With DFT (r2SCAN), we obtain for monoclinic K6Au2Si5Ge3 in Pm, no. 6 a mixing energy relative to K3AuGe4 and K3AuSi4 in the Pmmn structure of 5.082 meV/atom.